Simulation summary

Q: What does DFT-r2SCAN give for RbNa4Ag3F12 in Im-3?
A: The spontaneous magnetization is 0.082 T and the spin polarization at EF is 100 %.

Q: What does DFT-r2SCAN give for copper(II) hexafluorotitanate in I4/mmm, No. 139?
A: The cell volume per atom is 15 Å^3/atom.

Task: estimate the r2SCAN+rVV10 result for La4BiAsS2 in P2/m, No. 10.
Answer: NN La–S separation 2.96 Å, NN La–As separation 3.07 Å and NN La–Bi separation 3.18 Å

Q: What does r2SCAN+rVV10 give for TbHoNCl3 in C2/m, No. 12?
A: The electron DOS mass mde is 1.6 m_0, the effective density of states at the conduction band edge at room temperature is 4.9e+19 per cm³, the energy separation to the next conduction band is 1.44 eV, the hole effective mass mp* is 2.3 m_0, the density of states effective mass of holes is 8.0 m_0 and the NV (300 K) is 5.6e+20 per cm³.

Q: What does r2SCAN+rVV10 give for K6CoS4 in P6_3mc, No. 186?
A: The cell volume per atom is 28 Å^3/atom.

Q: What does r2SCAN+rVV10 give for AgClO4·H2O in Pbca, No. 61?
A: The in-plane electron effective mass is 0.54 m_0, the electron DOS mass mde is 0.55 m_0, the effective density of states at the conduction band edge at room temperature is 1e+19 per cm³, the energy separation to the next conduction band is 0.67 eV, the hole effective mass mp* is 9.6 m_0 and the hole eff. mass (in-plane) is 6.9 m_0.

Q: What does DFT-r2SCAN give for La6Ag2Al in Immm, No. 71?
A: The ħω_p is 1.76 eV, the RMS Fermi velocity is 1.74 ×10⁵ m/s, the resistivity–mean free path product (ρλ) is 30.1 ×10⁻¹⁶ Ω m², the ωp,min is 1.69 eV, the plasma frequency along the direction where it is highest is 1.83 eV and the ρλ along the most favorable axis is 28.7 ×10⁻¹⁶ Ω m².

Task: estimate the DFT-r2SCAN result for Ba2Si2O5(OH)2·H2O in Fdd2, No. 43.
Answer: valence-band separation Ev1 − Ev2 0.00 eV